Computed values

hybrid DFT (HSE06) predicts that rhombohedral double perovskite BiBa₂SbO₆ (-0.5% biaxial strain in the (0001) plane) has an absorption edge at α = 10 μm⁻¹ of 4.000 eV, a reflectivity at 589 nm of 13.21 %, a 589 nm refractive index of 2.142, a k (589 nm) of 0.000, a 193 nm refractive index of 1.957 and a k (193 nm) of 0.824.
hybrid DFT (HSE06) predicts that monoclinic Al₄GaInAs₄P₂ (Cm) (on the lattice of InGaAl4Sb4P2) has an absorption edge at α = 10 μm⁻¹ of 2.446 eV, a reflectivity at 589 nm of 31.52 %, a 589 nm refractive index of 3.531, a k (589 nm) of 0.310, a 193 nm refractive index of 1.357 and a k (193 nm) of 2.548.
v2-sregTM predicts that perovskite yttrium orthoscandate has an absorption edge at α = 10 μm⁻¹ of 5.064 eV, a reflectivity at 589 nm of 14.11 %, a 589 nm refractive index of 2.203, a k (589 nm) of 0.000, a 193 nm refractive index of 2.655 and a k (193 nm) of 1.222.
TPSS predicts that cubic lead zirconium oxide (Pm-3m) has an absorption edge at α = 10 μm⁻¹ of 3.277 eV, a reflectivity at 589 nm of 22.90 %, a 589 nm refractive index of 2.835, a k (589 nm) of 0.000, a 193 nm refractive index of 2.277 and a k (193 nm) of 2.070. Experiment gives PbZrO3 (Pbam) a refractive index of 2.16 (at 589 nm, least principal value).
DFT (r2SCAN) predicts that tetragonal Ba₃GeSe₄ (P4/mmm) (on the lattice of Ba3GeS4) has an absorption edge at α = 10 μm⁻¹ of 1.595 eV, a reflectivity at 589 nm of 34.97 %, a 589 nm refractive index of 3.401, a k (589 nm) of 1.244, a 193 nm refractive index of 2.101 and a k (193 nm) of 1.387.
PBE0 gives KAuS2O8 (P-1) an absorption edge at α = 10 μm⁻¹ of 4.706 eV, a reflectivity at 589 nm of 8.909 %, a 589 nm refractive index of 1.851, a k (589 nm) of 0.000, a 193 nm refractive index of 1.907 and a k (193 nm) of 0.290.
M08-SO predicts that CdTiO3 (Pnma) (+0.8% uniaxial strain along [001]) has an absorption edge at α = 10 μm⁻¹ of 7.230 eV, a reflectivity at 589 nm of 11.89 %, a 589 nm refractive index of 2.053, a k (589 nm) of 0.000, a 193 nm refractive index of 2.546 and a k (193 nm) of 0.000.
DFT (PBEsol) predicts that CuGaOS (P21/c) has an absorption edge at α = 10 μm⁻¹ of 2.136 eV, a reflectivity at 589 nm of 22.81 %, a 589 nm refractive index of 2.744, a k (589 nm) of 0.450, a 193 nm refractive index of 2.185 and a k (193 nm) of 1.264.